DFT results

We ran TASK on r2SCAN geometries on β-Ga₂O₃ (space group C2/m) doped with 6.3×10²⁰ cm⁻³ Hf substituting for 1.67% of the Ga (charge-neutral periodic doping, site bonded to 6 oxygen atoms, cell fixed to the undoped r2SCAN lattice, no spin-orbit interaction) (remark: not checked against measurements) and found that its height of the Fermi level above the conduction band bottom for rigid-band doping of the pure crystal to the same free-electron density is 0.773 eV and its Fermi-level density of states N(EF) for the same number of electrons in rigid host bands is 1.4e+21 per eV per cm³.